Computed values

SOGGA predicts that NbCo2Al in Fm-3m (on the lattice of NbIr2Al) has a net moment of 0.50 μB per atom. Experimentally, unstrained NbCo2Al (Fm-3m) has a saturation moment per atom of 0.338 μB (at 4.2 or 5 K).

DFT-PBEsol gives Mn2Pd3Au3 in Pmmm a net moment of 1.15 μB per atom.

DFT-PBEsol gives Ni3PtAg5 in Imm2 (spins ferromagnetic) a net moment of 0.13 μB per atom.

DFT-PBEsol predicts that Fe2Pd9Bi in I4/mmm (I4/mmm order with 56% unlike pairs) has a net moment of 0.74 μB per atom.

DFT-PBEsol predicts that Ba3NiO4 in R-3c (+2% uniaxial strain along [0001]) has a net moment of 0.25 μB per atom.

PBEsol+SOC gives Co3Ga in Fm-3m a net moment of 1.01 μB per atom.

r2SCAN+rVV10 predicts that V2RhS4Se2 in P3m1 has a net moment of 0.21 μB per atom.

TASK gives Rb2TlTb3S6 in C2/m a net moment of 1.50 μB per atom.

TM predicts that ScFeSb in P6_3mc has a net moment of 0.60 μB per atom.

DFT-r2SCAN gives Ni7Ga in I4/mmm a net moment of 0.49 μB per atom.

HISS gives RhPt5Ni4 in P4/mmm a net moment of 0.81 μB per atom.

optB88-vdW predicts that KVHFBr2 in Pmmm (on the lattice of KVHFCl2) has a net moment of 0.33 μB per atom.

rSCAN gives CrRu in Pm-3m a net moment of 1.08 μB per atom.

DFT-PBEsol gives Ni2Cu3Ag3Al2 in Pm a net moment of 0.03 μB per atom.

HLE17 gives Mg2In3MnS8 in R-3m (at 1.5 GPa) a net moment of 0.29 μB per atom.

DFT-PBEsol gives CsOsBr6 in R-3m (at 1 GPa) a net moment of 0.37 μB per atom.